Task: estimate the r2SCAN+rVV10 result for the (102) face of SrCdPF (P4/nmm, tetragonal).
Answer: ionization potential 3.71 eV

Q: What does r²SCAN give for CaNi2Rh3 (P6/mmm, hexagonal)?
A: The compression modulus is 166 GPa.

Q: What does r²SCAN give for KSc20Se30 (P2/m, monoclinic)?
A: The shear modulus μ is 15 GPa and the Young's modulus E is 36 GPa.

Task: estimate the r2SCAN (on a learned potential's structures, which DFT didn't relax again where its forces were small, with any size correction from that potential's own relaxations) result for Ca3Ga2Te2O12 (I-42d, tetragonal).
Answer: copper interstitial migration energy along the most favorable pathway 1.88 eV

Q: What does r2SCAN+rVV10 give for PbCdBr4 (I41/a, tetragonal)?
A: The net magnetic moment μ is 0.00 Bohr magnetons per atom.

Task: estimate the r²SCAN result for ThSi2-type BaGe2 (I41/amd).
Answer: compression modulus 44 GPa

Task: estimate the r²SCAN result for orthorhombic perovskite barium cerate (Pnma, orthorhombic).
Answer: formation enthalpy -3.43 eV atom⁻¹
Experiment gives BaCeO3 (Pnma) a formation enthalpy of -1688.6 kJ/mol (perovskite, powder, 298 K, solution calorimetry).

Task: estimate the HSE06 result for GdCu8Mg3VSi3Te4Se12 (Pm, monoclinic).
Answer: calculated E_gap 1.03 eV

Task: estimate the HSE06 result for Ba2ZnH2O2 (I4/mmm).
Answer: calculated E_gap 2.63 eV

Q: What does r2SCAN+rVV10 give for CsAg2VO4 (I-42m, tetragonal)?
A: The electron effective mass m* is 0.97 m_0.

Q: What does r2SCAN+U give for MgNi2O4 (P4122, tetragonal)?
A: The shear modulus μ is 68 GPa and the Young's modulus E is 181 GPa.

Task: estimate the r²SCAN result for the (110) face of AgCu2PSe4 (I-42m, tetragonal) (remark: may be polar).
Answer: surface energy per unit area 0.38 J/m²